{"formula": "Zr3Ga", "sg": "P63/mmc", "xc": "GGA-PBEsol", "volume [Å³ per atom]": 20}
{"formula": "Na2CdSnTe4", "sg": "I-4", "xc": "MACE-MPA-0 (machine-learned potential)", "volume [Å³ per atom]": 39}